Simulation summary

| crystal | case | theory | remark | transition level above valence band of Si0.75Ge0.25 (+1/0) [eV] | transition level above valence band of Si0.75Ge0.25 (0/-1) [eV] |
|---|---|---|---|---|---|
| an O vacancy with added F near the interface of SiO2 on Si0.75Ge0.25(001) strained to Si | 0.4 Å into the amorphous SiO2 from interface 1 | TASK | one site in one model; its depth differs with its charge; the same calculation in HSE06 missed its lab check | 0.19 | 0.83 |